According to r2SCAN-D4/SMD//B3LYP-D4 with no outer waters, the aqueous conversion of [Ru(C2H4NO2)(OH)3(H2O)] (octahedral, triplet, ligand bound by 1 amine N and 1 carboxyl O) to [Ru(C2H4NO2)(OH)3(H2O)2] (octahedral, singlet, ligand bound by 1 amine N) (balanced by liquid water; ligand, in any protonation state: glycinate) (remark: not checked against measurements) has a standard Gibbs energy change at 25 °C of 55.6 kJ/mol.